Simulation summary

harmonic transition-state theory on optB88-vdW//rev-vdW-DF2 gives the step in which adsorbed CH₃C(CH)CC(CH₂)CH₃ and adsorbed O react to give adsorbed CH₃C(CH)CC(CH)CH₃ and adsorbed OH on Ru(10-11) (remark: the same calculation in rev-vdW-DF2 missed its lab check on barriers) a log10 of the forward rate constant in site⁻¹ s⁻¹ at 200 °C and unit coverages of -0.3, a log10 of the forward rate constant in site⁻¹ s⁻¹ at 300 °C and unit coverages of 2.1, a log10 of the forward rate constant in site⁻¹ s⁻¹ at 400 °C and unit coverages of 3.8 and a common logarithm of the rate constant of the back reaction in s⁻¹ per site, at 300 °C and unit coverages of 3.3.